Task: estimate the rev-vdW-DF2//r2SCAN+rVV10 result for the reaction [C2H5O]* + Hf(NMe2)4 → NMe2* + [C2H5O]Hf(NMe2)3 (Hf(NMe2)4 = tetrakis(dimethylamido)hafnium) at a full inhibitor layer of ethanol (bound by EtOH → C2H5O* + ½ H2; 5.7 per nm²), less one molecule per cell, on clean (0001) facet of Ru (1.57 nm² cell) (remark: not checked against measurements; the separated products may be too high).
Answer: reaction energy from the separated reactants to the separated products 0.10 eV

Q: What does optB88-vdW//rev-vdW-DF2 give for *HCHO → *HCO + *H over Mo(110) (remark: not checked against measurements)?
A: The reaction energy E_rxn, non-interacting separate adsorbates is -0.44 eV.